{"formula": "4H-SiC", "sg": "P63mc", "case": "Cl on C's site next to vanadium (V, which isn't a vacancy) on Si's site, 4H polytype, charge 0, spin 1, on the quasi-cubic site of C and the quasi-cubic site of Si, about Cs symmetry, nucleus: V with 4 C at 1.98 to 2.46 Å and 1 Cl at 2.35 Å, part of the defect and with the most spin", "xc": "r2SCAN on HSE06 geometries", "∫(ρ↑ − ρ↓) dV over the atom's Voronoi cell [electrons]": 1.747}